First-principles data

r²SCAN gives BaP2N4 (P-31m) a net magnetic moment of 0.00 μB/atom.
r2SCAN+rVV10 gives HfSiTe4 (Cmc21) a density of 6.84 g/cm³, an energy above competing phases of 30 meV/atom and a cohesive energy of 4.09 eV/atom.
r2SCAN+rVV10 predicts that NaF2 (I4/mmm) has a density of 2.60 g/cm³, an energy above competing phases of 22 meV/atom and a cohesive energy of 2.96 eV/atom.
r²SCAN predicts that Rh2Pt7B (P-6m2) has a largest atomic moment of 0.09 μB, a magnetisation of 0.04 T, a size of the spin polarisation at Fermi level of 3 % and a lead of parallel spins over the best other order of 0.0 meV per magnetic atom.
r²SCAN gives Gd2Rh3Ga (R-3m) a volume of 17.9 Å³/atom.
r²SCAN gives LuNiBi (P63mc) a volume of 20.9 Å³/atom.
GGA-PBE gives TiCuGe (Pnma) a formation energy of -0.43 eV/atom.
HSE predicts that Cs2AgNbS4 (Fddd) has a calculated least direct gap of 3.27 eV.
r2SCAN+rVV10 predicts that Tl2Bi2MnSe5 (R-3m) (remark: the magnetic order is undecided) has a net magnetic moment of 0.00 μB/atom.
r²SCAN gives NiBe3P2 (Pn-3m) a density of 3.59 g/cm³, an energy above competing phases of 181 meV/atom, a cohesive energy of 4.01 eV/atom and a states at Fermi level of 0.01 per eV per atom.
r2SCAN+U gives KCuFe2O4 (P-3m1) a net magnetic moment of 0.00 μB/atom.
r²SCAN gives RuTa2S4 (Pnnm) a net magnetic moment of 0.00 μB/atom.
r2SCAN+rVV10 gives GdOI2 (C2/m) a largest atomic moment of 6.86 μB, a magnetisation of 0.00 T and a lead of parallel spins over the best other order of -5 meV per magnetic atom.
r²SCAN predicts that TaPb6SnSe2 (P-3m1) has a net magnetic moment of 0.00 μB/atom.
r2SCAN+rVV10 predicts that Cs2Al2Sb2O7 (P-3m1) has a volume of 19.1 Å³/atom.
HSE predicts that Na2Ba(O2)2 (C2/m) has a calculated least direct gap of 4.67 eV.
r2SCAN+U gives BeMn(BO3)2 (R-3) a calculated band gap of 2.13 eV.
r²SCAN gives YCoNi4 (P6/mmm) a formation energy of -0.24 eV/atom.
r²SCAN gives antiperovskite Na3HTe a volume of 21.0 Å³/atom.
r2SCAN+rVV10 predicts that K2NaGaAs2 (Ibam) has a net magnetic moment of 0.00 μB/atom.
r²SCAN gives Ta3VCo3 (P6/mmm) a density of 13.42 g/cm³, an energy above competing phases of 64 meV/atom, a cohesive energy of 6.24 eV/atom and a states at Fermi level of 0.89 per eV per atom.
HSE predicts that Na2HfSe3 (C2/m) has a calculated least direct gap of 2.56 eV.
r2SCAN+rVV10 gives LiTm(TeO3)2 (R3) a shear modulus of 21.1 GPa and a Young's modulus of 52 GPa.
r2SCAN+U predicts that CaMg3Mn4O12 (Im-3) has a largest atomic moment of 2.54 μB, a magnetisation of 0.00 T and a lead of parallel spins over the best other order of -11 meV per magnetic atom.